Calculations on Au2Cu13(001) surface (P-1, No. 2) (11.0 Å film) with AM05 yield a density of states within about 0.2 eV of the Fermi level of 0.315 states/eV per atom.
Calculations on Be substituting for Co in MnCo2Al (Fm-3m) (1 in 16) with PBEsol yield a substitution energy of 0.51 eV.
With PBEsol, we obtain for ordered BaSe0.5Te0.5(100) surface (Pmmn, No. 59) (11.9 Å film) an electron affinity of 2.57 eV.
Calculations on V_Te^{0} (5-fold site) in Sc2Te3 (P-1, No. 2) (30-atom cell) with HSE06 (remark: doubtful: the moment doesn't fit the electron count, so bands are partly filled on this k-mesh) yield a calculated widest gap near the Fermi level of 0.712 eV, a calculated gap between filled and empty levels of 0.000 eV, a net spin moment of the cell of 1 μB and a largest spin moment on one atom of 0.128 μB.